We ran HSE06 on KBiZr2O6 in R3 and found that its calculated band gap is 4.9 eV.